Simulation summary

one Sb atom on free-standing monolayer 1H-MoSe2 with a vacancy of one Mo and three of its Se neighbours (cut from the upper face), where it lands from above, in a periodic sheet of 77 atoms by HSE06+rVV10 on r²SCAN+rVV10 geometries → ε_HOMO relative to E_vac on the atom's side -5.52 eV, lowest unoccupied molecular orbital (LUMO) energy with respect to the vacuum on the atom's side of the sheet -4.59 eV
Ni single atom + V_S(top) in free-standing 1T-HfS₂ monolayer, landing site when arriving from above, periodic 47-atom sheet by HSE06+rVV10 on r²SCAN+rVV10 geometries → ε_HOMO relative to E_vac on the atom's side -6.98 eV, lowest unoccupied molecular orbital (LUMO) energy with respect to the vacuum on the atom's side of the sheet -4.78 eV
one Ni atom on free-standing monolayer 1H-WS2 with O in place of one S of the upper face, where it lands from above, in a periodic sheet of 81 atoms by HSE06+rVV10 on r²SCAN+rVV10 geometries → ε_HOMO relative to E_vac on the atom's side -5.75 eV, lowest unoccupied molecular orbital (LUMO) energy with respect to the vacuum on the atom's side of the sheet -3.74 eV
one W atom on free-standing single-layer 1H-MoS₂ with a lone substitutional Nb on one Mo position, adatom binding site, substrate supercell of 81 atoms by HSE06+rVV10 on r²SCAN+rVV10 geometries → ε_HOMO relative to E_vac on the atom's side -5.22 eV, lowest unoccupied molecular orbital (LUMO) energy with respect to the vacuum on the atom's side of the sheet -4.27 eV
single molybdenum adatom on suspended monolayer HfS₂ (1T polytype) without defects, adatom binding site, substrate supercell of 48 atoms by r²SCAN+rVV10 → ε_HOMO relative to E_vac on the atom's side -5.82 eV, lowest unoccupied molecular orbital (LUMO) energy with respect to the vacuum on the atom's side of the sheet -4.57 eV
Y adatom on free-standing h-BN monolayer containing a four-atom nanopore (one N and its three nearest neighbours) with one H attached to each of its 6 rim atoms, adatom binding site, substrate supercell of 74 atoms by HSE06+rVV10 on r²SCAN+rVV10 geometries → ε_HOMO relative to E_vac on the atom's side -3.48 eV, lowest unoccupied molecular orbital (LUMO) energy with respect to the vacuum on the atom's side of the sheet -1.86 eV
one K atom on free-standing monolayer 1H-WSe2 with one Se vacancy in the upper face, where it lands from above, in a periodic sheet of 80 atoms by r²SCAN+rVV10 → ε_HOMO relative to E_vac on the atom's side -4.00 eV, lowest unoccupied molecular orbital (LUMO) energy with respect to the vacuum on the atom's side of the sheet -3.35 eV
Li (single atom) / free-standing pristine hexagonal SiO₂ bilayer, adatom binding site, substrate supercell of 84 atoms by HSE06+rVV10 on r²SCAN+rVV10 geometries → ε_HOMO relative to E_vac on the atom's side -2.64 eV, lowest unoccupied molecular orbital (LUMO) energy with respect to the vacuum on the atom's side of the sheet -2.15 eV